{"formula": "rock-salt AsZr", "xc": "PBEsol, Reuss's bound at 300 K", "PBEsol Reuss bulk modulus KR at 300 K [GPa]": 124}